Calculated properties

According to r2SCAN, Mg2Zn3CdSe4Te2 [P1] (remark: doubtful) has a harmonic average of the effective mass of holes over crystal directions of 0.339 m_0.

According to HISS, VRu2 [Immm] (on the lattice of VNi2) has a lowest optical-branch frequency at the BZ center (negative for an imaginary mode) of 133.2 cm-1.